With r²SCAN, we obtain for an In atom (neighbours O at 2.05, 2.14, 2.15, 2.15 and 2.31 Å; nearest metal Zn at 2.97 Å; 2.11 Å from the defect) with the most spin in its sphere at an O vacancy with one H 2.5 Å away (charge 0; as H on metal; the missing O was bonded to 3 In; the metals nearest to the vacant site are In at 2.1 Å, In at 2.1 Å, In at 2.2 Å, Zn at 2.9 Å and Ga at 3.5 Å) in amorphous InGaZnO4 generated with a cooling rate of 3 K/ps (remark: not checked against measurements; a learned potential made the glass; it may ionize in a larger cell; this method's Ga and In couplings were 30 to 70% too small in two measured radicals; the isotropic part lacks core polarization; this form is never the stable one in HSE06) a ¹¹⁵In isotropic hyperfine coupling constant of 1143 MHz, a principal value of A(¹¹⁵In) with the smallest magnitude of 1098 MHz, a second-strongest principal hyperfine coupling to the indium-115 nucleus of 1100 MHz and a largest-magnitude principal value of the ¹¹⁵In hyperfine tensor of 1230 MHz.
Calculations on an In atom (neighbours O at 2.12, 2.17, 2.17, 2.23, 2.32 and 2.53 Å; nearest metal In at 3.26 Å; 5.07 Å from the defect) at an O vacancy holding one H (charge 0; as H on metal; the missing O was bonded to 1 In and 2 Zn; nearest metals Zn at 1.9 Å, In at 2.2 Å, Zn at 2.2 Å, In at 2.8 Å and Zn at 3.1 Å) in amorphous In-Ga-Zn-O (In:Ga:Zn = 2:1:3) with HSE06 on r2SCAN geometries (remark: not checked against measurements; a learned potential made the glass; it may ionize in a larger cell; this method's Ga and In couplings were 30 to 70% too small in two measured radicals; the isotropic part lacks core polarization; this form is never the stable one in HSE06) yield a ¹¹⁵In isotropic hyperfine coupling constant of 85.0 MHz, a principal value of A(¹¹⁵In) with the smallest magnitude of 84.0 MHz, a second-strongest principal hyperfine coupling to the indium-115 nucleus of 84.0 MHz and a largest-magnitude principal value of the ¹¹⁵In hyperfine tensor of 87.0 MHz.
With LAK on r2SCAN geometries, we obtain for an In atom (neighbours O at 2.07, 2.09, 2.14, 2.15 and 2.46 Å; nearest metal In at 3.27 Å; 4.1 Å from the defect) at an O vacancy with one H 3.0 Å away (charge 0; as H on metal; the missing O was bonded to 2 Ga and 1 Zn; the metals nearest to the vacant site are Zn at 2.1 Å, In at 2.1 Å, In at 2.5 Å, Ga at 3.2 Å and Ga at 3.6 Å) in amorphous In-Ga-Zn-O (In:Ga:Zn = 2:3:1) (remark: not checked against measurements; a learned potential made the glass; the isotropic part lacks core polarization; this form is never the stable one in HSE06) a ¹¹⁵In isotropic hyperfine coupling constant of 69.8 MHz, a principal value of A(¹¹⁵In) with the smallest magnitude of 69.3 MHz, a second-strongest principal hyperfine coupling to the indium-115 nucleus of 69.5 MHz and a largest-magnitude principal value of the ¹¹⁵In hyperfine tensor of 70.7 MHz.
Calculations on an In atom (neighbours O at 2.02, 2.05, 2.10, 2.13 and 2.59 Å; nearest metal Ga at 3.15 Å; 7.07 Å from the defect) at an O vacancy holding one H (charge 0; as H on metal; the missing O was bonded to 1 In, 1 Ga and 1 Zn; nearest metals Zn at 2.3 Å, Ga at 2.4 Å, In at 2.6 Å, Ga at 2.9 Å and Zn at 3.1 Å) in amorphous In-Ga-Zn-O (In:Ga:Zn = 1:4:1) with r²SCAN (remark: not checked against measurements; a learned potential made the glass; this method's Ga and In couplings were 30 to 70% too small in two measured radicals; the isotropic part lacks core polarization; this form is never the stable one in HSE06) yield a ¹¹⁵In isotropic hyperfine coupling constant of 64.7 MHz, a principal value of A(¹¹⁵In) with the smallest magnitude of 63.5 MHz, a second-strongest principal hyperfine coupling to the indium-115 nucleus of 63.9 MHz and a largest-magnitude principal value of the ¹¹⁵In hyperfine tensor of 66.7 MHz.
Calculations on an In atom (neighbours O at 2.06, 2.08, 2.09, 2.13 and 2.18 Å; nearest metal Ga at 3.00 Å; 5.25 Å from the defect) at an O vacancy holding one H (charge 0; as H on metal; the missing O was bonded to 1 In and 2 Ga; nearest metals Ga at 1.8 Å, In at 2.1 Å, Ga at 2.8 Å, In at 3.5 Å and Ga at 3.7 Å) in indium gallium oxide (amorphous, 1 In per 1 Ga) with HSE06 on r2SCAN geometries (remark: not checked against measurements; a learned potential made the glass; it may ionize in a larger cell; this method's Ga and In couplings were 30 to 70% too small in two measured radicals; the isotropic part lacks core polarization; this form is never the stable one in HSE06) yield a ¹¹⁵In isotropic hyperfine coupling constant of 84.0 MHz, a principal value of A(¹¹⁵In) with the smallest magnitude of 82.0 MHz, a second-strongest principal hyperfine coupling to the indium-115 nucleus of 83.0 MHz and a largest-magnitude principal value of the ¹¹⁵In hyperfine tensor of 87.0 MHz.
With LAK on r2SCAN geometries, we obtain for an In atom (neighbours O at 2.03, 2.10, 2.12 and 2.20 Å; nearest metal Zn at 2.86 Å; 1.77 Å from the defect) with the most spin in its sphere at an O vacancy with one H 3.3 Å away (charge 0; as H on metal; the missing O was bonded to 4 Zn; the metals nearest to the vacant site are In at 1.8 Å, Zn at 2.0 Å, Zn at 2.1 Å, In at 2.5 Å and Zn at 3.4 Å) in indium zinc oxide (amorphous, 1 In per 5 Zn) (remark: not checked against measurements; a learned potential made the glass; it may ionize in a larger cell; the isotropic part lacks core polarization; this form is never the stable one in HSE06) a ¹¹⁵In isotropic hyperfine coupling constant of 1024 MHz, a principal value of A(¹¹⁵In) with the smallest magnitude of 951 MHz, a second-strongest principal hyperfine coupling to the indium-115 nucleus of 953 MHz and a largest-magnitude principal value of the ¹¹⁵In hyperfine tensor of 1168 MHz.
With LAK on r2SCAN geometries, we obtain for an In atom (neighbours O at 2.06, 2.25, 2.27, 2.43 and 2.48 Å; H at 2.16 Å; nearest metal Ga at 2.99 Å; 1.9 Å from the defect) with the most spin in its sphere at an O vacancy with one H 2.7 Å away (charge 0; as H on metal; the missing O was bonded to 2 In and 2 Ga; the metals nearest to the vacant site are In at 1.9 Å, Ga at 2.1 Å, In at 2.2 Å, Ga at 2.5 Å and Ga at 3.6 Å) in indium gallium oxide (amorphous, 2 In per 1 Ga) (remark: not checked against measurements; a learned potential made the glass; the isotropic part lacks core polarization; this form is never the stable one in HSE06) a ¹¹⁵In isotropic hyperfine coupling constant of 2950 MHz, a principal value of A(¹¹⁵In) with the smallest magnitude of 2879 MHz, a second-strongest principal hyperfine coupling to the indium-115 nucleus of 2882 MHz and a largest-magnitude principal value of the ¹¹⁵In hyperfine tensor of 3090 MHz.
Calculations on an In atom (neighbours O at 2.08, 2.13 and 2.14 Å; nearest metal Zn at 2.78 Å; 2.48 Å from the defect) with the most spin in its sphere at an O vacancy holding one H (charge 0; as H on metal; the missing O was bonded to 1 In and 2 Zn; nearest metals Zn at 1.6 Å, In at 2.1 Å, In at 2.5 Å, Ga at 3.0 Å and Zn at 3.0 Å) in amorphous In-Ga-Zn-O (In:Ga:Zn = 1:1:4) with HSE06 on r2SCAN geometries (remark: not checked against measurements; a learned potential made the glass; this method's Ga and In couplings were 30 to 70% too small in two measured radicals; the isotropic part lacks core polarization; this form is never the stable one in HSE06) yield a ¹¹⁵In isotropic hyperfine coupling constant of 7294 MHz, a principal value of A(¹¹⁵In) with the smallest magnitude of 7185 MHz, a second-strongest principal hyperfine coupling to the indium-115 nucleus of 7190 MHz and a largest-magnitude principal value of the ¹¹⁵In hyperfine tensor of 7505 MHz.
With LAK on r2SCAN geometries, we obtain for an In atom (neighbours O at 2.06, 2.11, 2.16, 2.18 and 2.26 Å; nearest metal In at 3.15 Å; 5.34 Å from the defect) at an O vacancy holding one H (charge 0; as H on metal; the missing O was bonded to 2 In and 1 Zn; nearest metals Zn at 1.8 Å, In at 1.8 Å, In at 3.3 Å, Ga at 3.5 Å and In at 3.5 Å) in amorphous In-Ga-Zn-O (In:Ga:Zn = 4:2:3) (remark: not checked against measurements; a learned potential made the glass; it may ionize in a larger cell; the isotropic part lacks core polarization; this form is never the stable one in HSE06) a ¹¹⁵In isotropic hyperfine coupling constant of 62.8 MHz, a principal value of A(¹¹⁵In) with the smallest magnitude of 61.2 MHz, a second-strongest principal hyperfine coupling to the indium-115 nucleus of 61.4 MHz and a largest-magnitude principal value of the ¹¹⁵In hyperfine tensor of 65.9 MHz.
Calculations on an In atom (neighbours O at 2.02, 2.10, 2.10 and 2.55 Å; H at 1.84 Å; nearest metal Ga at 2.99 Å; 1.84 Å from the defect) at an O vacancy holding one H (charge 0; as H on metal; the missing O was bonded to 2 In and 2 Ga; nearest metals Ga at 1.8 Å, In at 2.0 Å, In at 2.3 Å, Ga at 2.5 Å and Ga at 3.7 Å) in indium gallium oxide (amorphous, 1 In per 2 Ga) with HSE06 on r2SCAN geometries (remark: not checked against measurements; a learned potential made the glass; it may ionize in a larger cell; this method's Ga and In couplings were 30 to 70% too small in two measured radicals; the isotropic part lacks core polarization; this form is never the stable one in HSE06) yield a ¹¹⁵In isotropic hyperfine coupling constant of 258 MHz, a principal value of A(¹¹⁵In) with the smallest magnitude of 236 MHz, a second-strongest principal hyperfine coupling to the indium-115 nucleus of 238 MHz and a largest-magnitude principal value of the ¹¹⁵In hyperfine tensor of 300 MHz.
Calculations on an In atom (neighbours O at 2.09, 2.15, 2.21 and 2.32 Å; nearest metal Zn at 2.86 Å; 1.78 Å from the defect) with the most spin in its sphere at an O vacancy with one H 3.4 Å away (charge 0; as H on metal; the missing O was bonded to 1 In, 2 Ga and 1 Zn; the metals nearest to the vacant site are In at 1.8 Å, Zn at 2.0 Å, Ga at 2.5 Å, Ga at 3.2 Å and Ga at 3.3 Å) in amorphous In-Ga-Zn-O (In:Ga:Zn = 1:2:1) with HSE06 on r2SCAN geometries (remark: not checked against measurements; a learned potential made the glass; this method's Ga and In couplings were 30 to 70% too small in two measured radicals; the isotropic part lacks core polarization; this form is never the stable one in HSE06) yield a ¹¹⁵In isotropic hyperfine coupling constant of 5349 MHz, a principal value of A(¹¹⁵In) with the smallest magnitude of 5234 MHz, a second-strongest principal hyperfine coupling to the indium-115 nucleus of 5237 MHz and a largest-magnitude principal value of the ¹¹⁵In hyperfine tensor of 5576 MHz.
Calculations on an In atom (neighbours O at 2.10, 2.15, 2.20, 2.25 and 2.63 Å; H at 1.98 Å; nearest metal Zn at 3.07 Å; 1.98 Å from the defect) at an O vacancy holding one H (charge 0; as H on metal; the missing O was bonded to 4 In; nearest metals In at 1.9 Å, In at 2.0 Å, In at 2.5 Å, In at 2.9 Å and In at 4.1 Å) in amorphous In-Ga-Zn-O (In:Ga:Zn = 10:1:1) with r²SCAN (remark: not checked against measurements; a learned potential made the glass; it may ionize in a larger cell; this method's Ga and In couplings were 30 to 70% too small in two measured radicals; the isotropic part lacks core polarization; this form is never the stable one in HSE06) yield a ¹¹⁵In isotropic hyperfine coupling constant of 601 MHz, a principal value of A(¹¹⁵In) with the smallest magnitude of 574 MHz, a second-strongest principal hyperfine coupling to the indium-115 nucleus of 578 MHz and a largest-magnitude principal value of the ¹¹⁵In hyperfine tensor of 651 MHz.